Calculated properties

formula; system; theory; Si–O–Si bond angle [degrees]
diamond cubic Si; O_i–S_Si pair, charge 0, Cs symmetry, atom: the defect's O, with 2 Si as neighbours; DFT-r2SCAN; 173